Within rev-vdW-DF2, the reaction Ru(PhEt)(chd)* → Ru(cyclo[CH2CHCHCHCHCH])(PhEt)* + H* on Ru(10-15) (PhEt: ethylbenzene, chd: 1,3-cyclohexadiene) (remark: this method missed its lab check; a bond is so stretched that an adsorbate may be little more than its pieces) is found to have an E_a from the adsorbed reactant of 0.28 eV.

the reaction MoHCp(CO)2* → MoHCp(CO)* + CO* on Mo(110) was studied in optB88-vdW//rev-vdW-DF2 (remark: the same calculation in rev-vdW-DF2 missed its lab check), where its E_a from the adsorbed reactant equals 0.41 eV.